DFT results

compound & symmetry & theory & remark & formation enthalpy [eV atom⁻¹] \\
\hline
Bi2Ge2O7 & C2/m & DFT-PBEsol & - & -1.56 \\
Na3Cu3P2Se4S4 & P1 & PET-OMat-S+D3(BJ) (machine-learned potential) & - & -0.52 \\
tetragonal Sn4S5 & I4/m & DFT (LDA) & doubtful: it includes the strain energy of another functional's geometry & -0.50 \\
orthorhombic Ti5C4O & Immm & DFT-HSE06 & doubtful: it includes the strain energy of another functional's geometry & -1.40 \\
orthorhombic MnFe2Co3 & Cmmm & PET-OMat-S (machine-learned potential) & - & 0.02 \\
BePb3S4 & P-43m & DFT-PBEsol & - & -0.38 \\
K2Na2Zn3CdBi2Sb2 & Cm & DFT-PBEsol & - & -0.26 \\
rhombohedral Bi2S2Se & R-3m & rVV10 & - & -0.43 \\